Calculated properties

B2 CoAl (Pm-3m) by AM05 → density of states N(E) averaged over approximately EF ± 0.2 eV 0.423 states/eV per atom, ⟨vF⟩ 3.282 10⁵ m/s